Simulation summary

Q: What does GGA-PBEsol give for arsenic-site phosphorus (P$_{\mathrm{As}}$) in Cu$_9$SbAs$_2$S$_{12}$ (I$\bar{4}$2m, #121) (substituted fraction x = 1/4) (remark: doubtful: it relaxed to a cell whose proportions differ from the given one's by over 8%)?
A: The density of states N(E) averaged over approximately E$_F$ ± 0.4 eV is 0.258 states/eV per atom.

Q: What does SG4 give for yttrium-site hafnium (Hf$_{\mathrm{Y}}$) in YCu$_2$Al$_3$ (P6/mmm, #191) (substituted fraction x = 1/6)?
A: The density of states N(E) averaged over approximately E$_F$ ± 0.4 eV is 0.296 states/eV per atom.